DFT results

We ran r²SCAN+U+V (U and V by linear response) on Fe3Se2S4 (P21/c) (element: Fe) and found that its band gap by r2SCAN+U+V is 1.57 eV.